First-principles data

Q: What does hybrid DFT (HSE06) give for monoclinic GaCrRh2O6 [C2/c, no. 15]?
A: The net magnetic moment μ is 0.00 μB/atom.

Q: What does r2SCAN+rVV10 give for a (20-25)-oriented surface of rhombohedral Zr15Ag2Hg2Sb [R-3m, no. 166]?
A: The work function Φ is 4.07 eV.

Task: estimate the DFT (r2SCAN) result for Sr2Pd2Sb [Immm].
Answer: net magnetic moment μ 0.00 μB/atom

Task: estimate the DFT (r2SCAN) result for Sc2Hf2C3N [R-3m].
Answer: modulus of rigidity (G) 145 GPa and Young modulus 354 GPa